Calculated properties

r2SCAN+rVV10 predicts that a Pbcn Hf0.5Zr0.5O2 (100) slab in vacuum (6 cation layers) (indices in the a, b, c = 4.9, 5.7, 5.2 Å setting, Hf/Zr alternating plane by plane, after adsorption of 2 H2O per side per 30 Å² cell) (remark: not checked against measurements; sensitive to the arrangement of H; the k-mesh can miss a band edge) has a mean IE of the two faces of 7.49 eV, an EA (average of both surfaces) of 2.21 eV and a calculated band gap (counting any surface states) of 5.28 eV.
one-shot HSE06 on r2SCAN+rVV10 orbitals and geometries gives an unsupported (100) nanosheet comprising 6 cationic layers of m-HfO2 (P21/c) (peroxide-type oxygen adsorption on both sides, 1 O per side per 27 Å² cell) (remark: this method missed its lab check; the k-mesh can miss a band edge) an ionization energy from the bulk VBM at the surface with the higher vacuum level of 9.78 eV and an ionization energy (IE) from the bulk VBM to the lower of the two faces' vacuum levels of 8.87 eV.
one-shot HSE06 on r2SCAN+rVV10 orbitals and geometries predicts that a slab model of the antipolar orthorhombic Pbca ZrO2 (100) surface (free-standing, 6 cation layers) (hkl for a 10.1 × 5.3 × 5.1 Å cell, adsorbate-free, in-plane cell optimized, areas quoted as cleaved) (remark: not checked against measurements; the k-mesh can miss a band edge) has a mean IE of the two faces of 8.19 eV, an EA (average of both surfaces) of 2.95 eV and a calculated band gap (counting any surface states) of 5.24 eV.